* gas-phase oxidative addition Ir(MeCp) + SiH2Cl2 → IrH(SiHCl2)(MeCp): ωB97X-D3(BJ) Hirshfeld charge on the Ir in the product -0.01 e
* gas-phase oxidative addition Ir(acac)(CO) + N2H4 → Ir(acac)(NH2)2(CO), acac: acetylacetonate: ωB97X-D3(BJ) Hirshfeld charge on the Ir in the product 0.33 e
* gas-phase oxidative addition Ir(MeCp) + CH3CH2I → Ir(C2H5)(MeCp)I: ωB97X-D3(BJ) Hirshfeld charge on the Ir in the product 0.18 e
* gas-phase oxidative addition Ir(C2H4)Cp + H2O → IrH(C2H4)Cp(OH): ωB97X-D3(BJ) Hirshfeld charge on the Ir in the product 0.23 e